DFT results

Q: What does SOGGA11 give for a neutral vacant zinc site in CaZn (Cmcm, no. 63) (Ca-rich limit, 24-atom supercell) (remark: doubtful: it includes the strain energy of another functional's geometry)?
A: The ΔEf is 0.1 eV.

Q: What does BEEF-vdW give for the (100) La7Bi3N2 surface (Cmmm, no. 65) (7.7-Å-thick slab)?
A: The calculated VBM–CBM gap is 0.0 eV.

Q: What does r²SCAN+SOC give for the (100) Ag8Ge surface (I4/mmm, no. 139) (17.2-Å-thick slab)?
A: The vacuum work function is 4.1 eV.

Q: What does hybrid DFT (HSE06) give for the (100) Rb2MgHF3 surface (Immm, no. 71) (6.1-Å-thick slab)?
A: The calculated VBM–CBM gap is 4.6 eV.

Task: estimate the r²SCAN+D3(BJ) result for a sheet of TiTe5 (Cmcm) (1 layer).
Answer: vacuum work function 4.4 eV

Q: What does hybrid DFT (HSE06) give for Rb2GeClI2Br (Immm, no. 71)?
A: The calculated VBM–CBM gap is 1.9 eV.

Task: estimate the DFT-PBEsol result for CaTlSbCl6 (P312, no. 149).
Answer: total (electronic + ionic) dielectric constant 12

Task: estimate the r²SCAN+SOC result for P substituting for C (site 2 of 2) in W4C3 (I4/mmm) (1 in 15).
Answer: substitutional energy 1.7 eV

Task: estimate the rVV10 result for Hf2VS3Se3 (Cm, no. 8).
Answer: V/N 23 Å³ per atom

Task: estimate the HISS result for the (100) MgAgZn2 surface (I-4m2, no. 119) (6.1-Å-thick slab).
Answer: near-Fermi-level density of states (DOS, window half-width ≈ 0.2 eV) 0.313 states/eV per atom

Q: What does DFT-PBEsol give for an iridium-on-copper substitution in 2H-YCuO2 (with 12.5% iridium) (remark: doubtful: differences from other cells or methods may come from unequal k-meshes, smearings or other settings)?
A: The maximum local spin moment is 1.052 μB.

Task: estimate the HISS result for the (10-10) K2AlF6 surface (P-3m1, no. 164) (9.7-Å-thick slab) (remark: doubtful: it includes the strain energy of another functional's geometry).
Answer: surface energy 0.2 J/m^2